First-principles data

crystal; space group; case; functional; remark; result
monoclinic HfO₂(1̄11) hydroxylated to 2.3 bridged and 2.3 terminal OH groups/nm²; -; C atom (bonded to 3 F and C) of intact adsorbed CF3COOH, areal coverage of 0.76 per square nanometer; PBEsol ΔSCF on r2SCAN+rVV10 geometries; "not checked against measurements; at best metastable, as a reacted form is lower; a bond of the surface opens"; chemical shift ΔEb of the carbon 1s binding energy relative to carbon bonded to 3 fluorine atoms and to carbon in CF₃COOH vapour -2.26 eV
reaction Al(acac)(CH3)* → Al(acac)* + CH3* on Al-terminated θ-CuAl2(001) precovered with 10.9 O per nm²; -; 1.46 nm² cell, acac: acetylacetonate; rev-vdW-DF2; "this method missed its lab check on clean surfaces' barriers; the surface itself rearranges; the layer rearranges into a lower form than its reference; an adsorbed state may be short-lived; the layer has a lower arrangement that the search missed; the barrier may be too high, as the path starts above the reactants' lowest state; counts from the reactant's rearranged layer; the top may be too high, as its layer is in a higher form than the reactant's; may include a further rebuilding of the surface; the path may rise further; only an estimate, as no saddle converged"; transition-state energy relative to the separately adsorbed products 2.24 eV
the reaction C2H4* → CH2CH* + H* on Si-terminated TaSi2(10-12); -; -; harmonic transition-state theory on optB88-vdW//rev-vdW-DF2; the same calculation in rev-vdW-DF2 missed its lab check on barriers; "log10 kf(200 °C) in s⁻¹ 6.5; log10 kf(300 °C) in s⁻¹ 7.7; log10 kf(400 °C) in s⁻¹ 8.5; base-10 logarithm of the per-site reverse rate constant in s⁻¹ at 300 °C and unit coverages 6.3; log10 of the reactive sticking coefficient at 300 °C -1.2"
InGaZnO₄ in the amorphous state; -; "O atom (bonded to 1 In and 2 Ga; 4.00 Å from the defect) at interstitial H (charge +1; as a hydroxyl; nearest metals Zn at 2.5 Å, Zn at 2.5 Å, In at 2.6 Å, Zn at 2.7 Å and Ga at 3.1 Å)"; LAK on r2SCAN geometries; "such values missed their lab check; a learned potential made the glass; includes a lasting rearrangement of the glass"; ¹⁷O C_Q 4.68 MHz
surface reaction CCC_ads → C2_ads + C_ads at the Co/Si-terminated (100) surface of CoSi; -; -; harmonic transition-state theory on r2SCAN+rVV10//rev-vdW-DF2; "the same calculation in rev-vdW-DF2 missed its lab check on barriers; the surface itself rearranges; the slab's lower magnetic state isn't used"; base-10 logarithm of the per-site reverse rate constant in s⁻¹ at 300 °C and unit coverages 8.1
gas-phase dissociative ionization e⁻ + C5F12 → n-C4F9⁺ + CF3 + 2 e⁻; -; parent molecule: perfluoropentane; r2SCAN-D4//ωB97X-D3(BJ); -; minimum energy thermochemically required for the reaction at 0 K 12.47 eV
Ge_Se in free-standing monolayer InSe; -; -; r2SCAN+rVV10; -; charge state with the lowest formation energy at midgap EF 0.00 e
Rh2Al9; P21/c; -; rev-vdW-DF2; -; heat of formation at 298 K from harmonic phonons -0.499 eV per atom
bixbyite In₂O₃; -; C atom occupying an O lattice site, defect charge -1, spin moment 1 μB, 1×10²⁰ defects per cm³, phonon-electron scattering not included; HSE06 (partly with r2SCAN force constants) + T-matrix and Boltzmann transport; "the same calculation in r2SCAN missed its lab check on dopants that give free carriers; the defect's scattering is probably a little low; leaves out scattering by the defect's spin or reorientation; the change in the bonds probably reaches beyond the atoms calculated"; "LTC at room temperature with a 20 nm boundary MFP 3.55 W/(m K); LTC at room temperature with a 100 nm boundary MFP 5.69 W/(m K); LTC at room temperature with a 1000 nm boundary MFP 9.30 W/(m K)"
MoO(OSiH₂OSiH₂OH)F₃···HF product complex formed from MoOF₄ and HOSiH₂OSiH₂OH in the gas phase; -; "singlet; second reactant: a molecular model of a pair of neighbouring silanols; surface modeled: silica"; PBE0-D3(BJ)//ωB97X-D3(BJ); not checked against measurements; H(298 K) − ΣH(free reactants, 298 K) -82.4 kJ mol⁻¹
gaseous AsH2(CF3); -; -; PBE0-D3(BJ); -; "As-H bond length (central atom to ligand) 1.517 Å; As-C bond length (central atom to ligand) 2.006 Å; q_IAO of the central As 0.19 e; QTAIM charge on the central As 0.88 e"
4H-SiC; P63mc; Co migration by the interstitial mechanism, path: the lowest for long-range travel within one plane, charge +1; PBEsol; not checked against measurements; "diffusion energy barrier 1.69 eV; migration volume (positive if pressure raises the barrier) 6.2 Å^3"